Computed values

compound; case; theory; remark; isotropic HFCC of ⁶⁷Zn [MHz]; principal ⁶⁷Zn hyperfine coupling constant of smallest magnitude [MHz]; ⁶⁷Zn hyperfine coupling Ayy (intermediate-magnitude principal value) [MHz]; principal ⁶⁷Zn HFCC (largest in magnitude) [MHz]
amorphous mixed oxide of indium, gallium and zinc in the atomic proportions 1:3:6; "Zn atom (neighbours O at 1.98, 1.98, 1.99 and 2.06 Å; nearest metal Zn at 2.86 Å; 1.88 Å from the defect) at an O vacancy (charge +1; the missing O was bonded to 2 Ga and 2 Zn; nearest metals Ga at 1.8 Å, Zn at 1.9 Å, Ga at 2.4 Å, Zn at 2.4 Å and Ga at 3.5 Å)"; r2SCAN meta-GGA; "not checked against measurements; a learned potential made the glass; the isotropic part lacks core polarization; this form is never the stable one in HSE06"; 8.6; 5.8; 8.4; 11.5
amorphous mixed oxide of indium, gallium and zinc in the atomic proportions 2:1:1; "Zn atom (neighbours O at 1.87, 1.95, 1.97 and 2.12 Å; nearest metal Zn at 2.87 Å; 4.55 Å from the defect) at interstitial H (charge 0; as H on metal; nearest metals In at 1.9 Å, Ga at 2.5 Å, In at 3.0 Å, Zn at 3.2 Å and In at 3.3 Å)"; r2SCAN meta-GGA; "a learned potential made the glass; the structure isn't a minimum in HSE06; the isotropic part lacks core polarization; this form is never the stable one in HSE06"; -6.5; -3.8; -7.3; -8.3
amorphous mixed oxide of indium, gallium and zinc in the atomic proportions 1:1:2; "Zn atom (neighbours O at 1.88, 1.93 and 2.26 Å; H at 1.67 and 1.69 Å; nearest metal Ga at 2.78 Å; 1.67 Å from the defect) at an O vacancy holding two H (charge +1; as two H on metals; the missing O was bonded to 1 In and 3 Zn; nearest metals Zn at 1.8 Å, Zn at 2.1 Å, In at 2.1 Å, Zn at 2.6 Å and Zn at 3.5 Å)"; HSE06 on r2SCAN geometries; "a learned potential made the glass; the isotropic part lacks core polarization; this form is never the stable one in HSE06"; -74.2; -61.4; -67.7; -93.5
amorphous Ga-Zn-O with Ga:Zn = 1:2; "Zn atom (neighbours O at 1.96, 1.99, 1.99 and 2.00 Å; nearest metal Zn at 2.72 Å; 4.19 Å from the defect) at an O vacancy holding one H (charge 0; as H on metal; the missing O was bonded to 1 Ga and 3 Zn; nearest metals Zn at 1.7 Å, Zn at 1.9 Å, Zn at 2.3 Å, Ga at 2.7 Å and Zn at 3.3 Å)"; LAK on r2SCAN geometries; "not checked against measurements; a learned potential made the glass; the isotropic part lacks core polarization; this form is never the stable one in HSE06"; 20.2; 19.0; 19.3; 22.3
amorphous In-Zn oxide (In:Zn = 1:3); "Zn atom (neighbours O at 1.94, 1.95, 1.97 and 2.03 Å; H at 1.85 Å; nearest metal Zn at 2.70 Å; 1.85 Å from the defect) at interstitial H (charge 0; as H on metal; nearest metals Zn at 1.7 Å, Zn at 1.9 Å, In at 2.1 Å, In at 2.7 Å and Zn at 3.1 Å)"; r2SCAN meta-GGA; "a learned potential made the glass; the structure isn't a minimum in HSE06; the isotropic part lacks core polarization; this form is never the stable one in HSE06"; -36.9; -26.1; -39.5; -45.0
amorphous Ga-Zn-O with Ga:Zn = 1:5; "Zn atom (neighbours O at 1.92, 1.98, 2.03 and 2.05 Å; nearest metal Zn at 2.85 Å; 4.3 Å from the defect) at an O vacancy (charge +1; the missing O was bonded to 2 Ga and 1 Zn; nearest metals Ga at 1.6 Å, Zn at 2.0 Å, Ga at 2.9 Å, Zn at 3.0 Å and Ga at 3.4 Å)"; LAK on r2SCAN geometries; "not checked against measurements; a learned potential made the glass; the isotropic part lacks core polarization; this form is never the stable one in HSE06"; 8.8; 8.2; 8.3; 9.9
amorphous Ga-Zn-O with Ga:Zn = 1:1; "Zn atom (neighbours O at 1.96, 2.00, 2.01 and 2.01 Å; nearest metal Ga at 2.69 Å; 2.57 Å from the defect) at an O vacancy (charge +1; the missing O was bonded to 2 Ga and 1 Zn; nearest metals Ga at 1.7 Å, Ga at 1.9 Å, Zn at 2.6 Å, Zn at 2.8 Å and Ga at 3.3 Å)"; r2SCAN meta-GGA; "not checked against measurements; a learned potential made the glass; it may ionize in a larger cell; the isotropic part lacks core polarization; this form is never the stable one in HSE06"; 38.2; 34.5; 36.6; 43.6
amorphous mixed oxide of indium, gallium and zinc in the atomic proportions 1:2:1; "Zn atom (neighbours O at 1.89, 2.01, 2.02, 2.07 and 2.41 Å; nearest metal Zn at 2.72 Å; 4.25 Å from the defect) at an O vacancy (charge +1; the missing O was bonded to 2 Ga and 1 Zn; nearest metals Ga at 1.6 Å, Zn at 2.6 Å, Ga at 2.7 Å, Ga at 2.9 Å and Ga at 3.1 Å)"; r2SCAN meta-GGA; "not checked against measurements; a learned potential made the glass; the isotropic part lacks core polarization; this form is never the stable one in HSE06"; 9.3; 8.7; 9.3; 10.1